DFT results

compound, space group, case, measured, method, result
Cu3Mg2CdAs4, P-42m, -, -, PET-OMat-S (machine-learned potential), formation energy from the elements -0.05 eV per atom
Ti3Ag, "Pm-3m, cubic", "(001) biaxial strain, ε = -2%", -, DFT (PBE), DOS near EF (about ±0.2 eV) 1.695 states/eV per atom; avg. Fermi velocity vF 1.645 10⁵ m/s; largest single-site spin moment (m_max) 0.227 Bohr magnetons; E_strain 5.464 meV atom⁻¹; direction-averaged in-plane stress σip (positive for tension) -2.514 GPa
rock-salt scandium nitride, "Fm-3m, cubic", "(001) biaxial strain, ε = +3.6%", unstrained ScN (Fm-3m): band gap 0.9 eV, r²SCANh, calculated band-gap energy 0.87 eV
ordered W0.5Mo0.5SSe, "P3m1, trigonal", -, -, PBE+D3(BJ), cell volume per atom 18.6 Å³/atom